At the r²SCAN+rVV10 level, the reaction O-[C4H12NSi]* + Hf(MeCp)2Me(OMe) → O-Hf(MeCp)2(OMe)* + [C4H12NSi]Me (Hf(MeCp)2Me(OMe) = methoxo(methyl)bis(methylcyclopentadienyl)hafnium) at a full inhibitor layer of bis(dimethylamino)dimethylsilane (bound by SiMe2(NMe2)2 + H* → SiC4H12N* + C2H7N; 2.1 per nm²), less one molecule per cell, on amorphous SiO2 with 4.1 OH/nm² (1.45 nm² supercell) (remark: not checked against measurements; one patch of a glass that a learned potential made; the reference layer relaxed to a lower form; the slab has a lower form) shows a reaction energy from the separated reactants to the adsorbed products of -0.06 eV and a reaction energy to the fully separated products, referenced to the separated reactants of -0.27 eV.
At the DFT-HSE06 level, the Ba(Zr) defect in m-ZrO2 shows a lowest stable net charge of -2 e.
At the DFT-HSE06 level, the C(i) defect in In4AsP3 in P-43m (chemically ordered alloy) (remark: a charge may not be stable; a lower state may be missing; this method missed its lab check) shows a most positive thermodynamically stable charge state of 2 e.
According to PBEsol on r²SCAN geometries, substitutional Ge on the Ta site in amorphous Ta4N5 (avg. over sites) (remark: not checked against measurements; a learned potential made the glass; sites were chosen for an easy hop of the host's atom) has an attractive interaction energy with a neighbouring Ta vacancy (negative if repulsive) of 0.03 eV, an Em into a neighbouring V_Ta of 0.74 eV and an Ea(vacancy hop) − Ea(Ta self-hop), from barrier difference minus vacancy binding of -0.46 eV.
According to optB88-vdW//rev-vdW-DF2, Ta(CH3CH(CH2)CH3)Cl4* + H* → TaCl4* + CH3CH(CH3)CH3* on the Al-terminated Al3Ta(110) surface (remark: the same calculation in rev-vdW-DF2 missed its lab check; a lower minimum lies just before the saddle) has an E_act vs. separately adsorbed reactants of 0.12 eV.
According to a collision-limit estimate on r²SCAN-D4//PBE0-D3(BJ), the gas-phase reaction ZrMe → Zr + Me (remark: not checked against measurements; a ground state's spin is unsure; spin-orbit coupling is treated only roughly) has an upper limit of log10 k∞ (k∞ in s⁻¹) at 200 °C of -12.4, an upper limit of log10 k∞ (k∞ in s⁻¹) at 300 °C of -7.6 and an upper limit of log10 k∞ (k∞ in s⁻¹) at 400 °C of -4.1.
At the PW6B95-D3(BJ)//ωB97X-D3(BJ) level, an intermediate of the gas-phase ligand exchange BBr3 + BH3 → BHBr2 + BH2Br (singlet, with both the old and the new bonds) (remark: not checked against measurements) shows a relative enthalpy ΔH at 298 K (isolated reactants taken as zero) of -60.3 kJ/mol.
At the r²SCAN+rVV10 level, a free-standing (010) film of 6 cation layers cut from antipolar orthorhombic (Pbca) Hf0.5Zr0.5O2 (indexed on a 10.0 × 5.2 × 5.1 Å cell, Hf and Zr in alternate planes, bare) (remark: not checked against measurements) shows an average bond length of 2-fold coordinated O at the surface with the higher vacuum level of 1.96 Å, a mean net atomic charge from Bader analysis for oxygen bonded to 2 cations at the surface with the higher vacuum energy level of -1.21 e, an average bond length of 3-fold coordinated O at the surface with the higher vacuum level of 2.09 Å, a mean net atomic charge from Bader analysis for oxygen bonded to 3 cations at the surface with the higher vacuum energy level of -1.32 e, an average bond length of 4-fold coordinated O at the surface with the higher vacuum level of 2.26 Å and a mean net atomic charge from Bader analysis for oxygen bonded to 4 cations at the surface with the higher vacuum energy level of -1.38 e.
According to ωB97X-D3(BJ), gaseous SnCl2⁺ (doublet, cation of: tin dichloride) has a harmonic wavenumber of normal mode 1 of 3 in order of increasing frequency of 99 cm-1, a harmonic wavenumber of normal mode 2 of 3 in order of increasing frequency of 390 cm-1 and a harmonic wavenumber of normal mode 3 of 3 in order of increasing frequency of 424 cm-1.
At the RPBE level, Al-substituting Rh at the [001] symmetric tilt Σ5 (310) grain boundary in CsCl-type RhAl (interface area per antisite atom A = 0.84 nm²) (remark: not checked against measurements) shows a segregation energy at the most stable site, relative to a substitutional site in bulk RhAl (negative = favorable segregation) of -0.90 eV.
At the HSE06 on r²SCAN geometries level, an O atom (bonded to 3 Ga; 3.80 Å from the defect) at an O vacancy holding one H (charge +1; as H on metal; the missing O was bonded to 2 In and 1 Ga; nearest metals In at 2.0 Å, Ga at 2.0 Å, In at 2.1 Å, Ga at 3.0 Å and In at 3.5 Å) in low-density amorphous structure of InGaZnO4 at 5.24 grams per cubic centimetre (remark: such values missed their lab check; a learned potential made the glass) shows a C_Q(¹⁷O) of 5.03 MHz.
According to ωB97X-D3(BJ), the reactant-side complex (gas-phase protolysis, TaI5 + N2H4 → Ta(NH2NH)I4 + HI) (singlet spin state) has an entropy relative to the separated reactants at 298 K and 1 bar of -182.5 J/(mol K) and a sum of Hirshfeld charges on the atoms of the first reactant of -0.45 e.
At the DFT-r2SCAN level, Hg3Tl in Pm-3m (r2SCAN-relaxed structure) shows a ⟨vF⟩ of 13.0 ×10⁵ m/s.
According to r²SCAN-D4/SMD//B3LYP-D4, the aqueous oxidation of the Ge-Si bond of Ge(SiH3)(OH)2-SiH3 (a cluster model of SiGe) by peracetic acid with HF (stepwise oxidation mechanism, with 3 additional explicit waters, etchant as a preformed complex at 1 M) (remark: this method missed its lab check) has a relative Gibbs energy of the pre-reactive complex (25 °C, separated reactants as zero) of 19.5 kJ/mol, a first transition-state free energy referenced to the reactants at infinite separation (silicon–oxygen bond formation, 25 °C) of 73.9 kJ/mol, a Gibbs free energy of the intermediate (bond intact) relative to the separated reactants at 25 °C of 55.6 kJ/mol, a Gibbs energy of the second transition state relative to the separated reactants (Ge-O forms, Ge-Si breaks, O-O breaks and H transfer, 25 °C) of 48.5 kJ/mol and a relative Gibbs energy of the post-reaction complex (25 °C, separated reactants as zero) of -437.4 kJ/mol.
According to DFT-r2SCAN, S substituting for Ni at the Σ3 (111)[1-10] symmetric tilt grain boundary in CsCl-type NiAl (one solute atom per 0.57 nm²) (remark: not checked against measurements) has a Rice-Wang change in work of separation per solute atom, solute at its most stable site on either fracture surface (negative if embrittling) of -3.38 eV, a Δ(2γ_int), solute at its most stable site on either fracture surface of -0.95 J/m^2 and an energy to transfer the solute from a substitutional site in bulk NiAl to its most stable site on either fracture surface of -4.94 eV.
According to r²SCAN+rVV10, one Ag atom on free-standing monolayer h-BN with a single B vacancy whose 3 rim atoms are replaced by O (where it lands) has a Bader charge of Ag of 0.02 e, a local magnetic moment on the Ag atom from Hirshfeld partitioning of 0.83 Bohr magnetons, a total spin magnetic moment of 1 Bohr magnetons and a shortest silver–oxygen distance of 2.76 Å.